Calculated properties

transition-state theory on r2SCAN+rVV10 run on bare ruthenium(0001), reaction Hf(MeCp)2Me(OMe) → C14H19HfO* + H* (by C-H scission; Hf(MeCp)2Me(OMe) = methoxo(methyl)bis(methylcyclopentadienyl)hafnium) at a full inhibitor layer of trimethoxy(propyl)silane (bound by Si(nPr)(OMe)3 → SiC6H15O3* + ½ H2; 1.9 per nm²), 1.57 nm² supercell, gas pressure 10 Pa (remark: not checked against measurements; with estimated vibrations) finished: Arrhenius activation energy of the surface reaction starting from the adsorbed state at 250 °C = 1.91 eV, log10 of the attempt frequency for reaction from the adsorbed state in s⁻¹ at 250 °C = 10.5, log10(k/s⁻¹) from the adsorbed state at 250 °C = -7.9, decadic logarithm of the reaction probability per incident molecule at 250 °C = -20.0
transition-state theory on optB88-vdW//r2SCAN+rVV10 run on a-Si₃N₄ with 4.3 NH₂/nm² and 4.3 NH/nm², reaction N-H* + Hf(MeCp)2Me(OMe) → N-Hf(MeCp)2Me* + MeOH (Hf(MeCp)2Me(OMe) = methoxo(methyl)bis(methylcyclopentadienyl)hafnium), 1.16 nm² supercell, gas pressure 10 Pa (remark: r2SCAN+rVV10 missed its lab check on sticking probabilities; its edge-sharing tetrahedra may be unusually reactive; one patch of a glass that a learned potential made; the slab has a lower form) finished: Arrhenius activation energy of the surface reaction starting from the adsorbed state at 250 °C = 0.94 eV, log10(k/s⁻¹) from the adsorbed state at 250 °C = 1.7, base-10 logarithm of the reverse rate coefficient in s⁻¹ at 250 °C = 10.3, decadic logarithm of the reaction probability per incident molecule at 250 °C = -7.1
transition-state theory on rev-vdW-DF2//r2SCAN+rVV10 run on bare W(110), reaction HfCp(OMe)3 → C8H13HfO3* + H* (by C-H scission; HfCp(OMe)3 = (cyclopentadienyl)trimethoxohafnium) at a full inhibitor layer of bis(dimethylamino)dimethylsilane (bound by SiMe2(NMe2)2 → SiC4H12N* + C2H6N*; 1.3 per nm²), 1.48 nm² cell, gas at 10 Pa (remark: not checked against measurements; with estimated vibrations) finished: Arrhenius activation energy of the surface reaction starting from the adsorbed state at 250 °C = 1.14 eV, log10(k/s⁻¹) from the adsorbed state at 250 °C = -3.9, base-10 logarithm of the reverse rate coefficient in s⁻¹ at 250 °C = 6.4, decadic logarithm of the reaction probability per incident molecule at 250 °C = -18.3
transition-state theory on HSE06-D3(BJ)//r2SCAN+rVV10 run on a-SiO₂ with a surface OH coverage of 4.1 per nm², reaction O-H* + Mo(NtBu)2(NMe2)2 → O-Mo(NtBu)2(NMe2)* + HNMe2 (Mo(NtBu)2(NMe2)2 = bis(tert-butylimido)bis(dimethylamido)molybdenum) at a full inhibitor layer of bis(dimethylamino)dimethylsilane (bound by SiMe2(NMe2)2 + H* → SiC4H12N* + C2H7N; 2.1 per nm²), less one molecule per cell,, 1.45 nm² supercell, gas pressure 10 Pa (remark: not checked against measurements; from a constrained structure, not a true saddle; one patch of a glass that a learned potential made; the reference layer relaxed to a lower form; the slab has a lower form; with estimated vibrations) finished: Arrhenius activation energy of the surface reaction starting from the adsorbed state at 250 °C = 0.39 eV, log10(k/s⁻¹) from the adsorbed state at 250 °C = 4.0, base-10 logarithm of the reverse rate coefficient in s⁻¹ at 250 °C = 5.1, decadic logarithm of the reaction probability per incident molecule at 250 °C = -7.2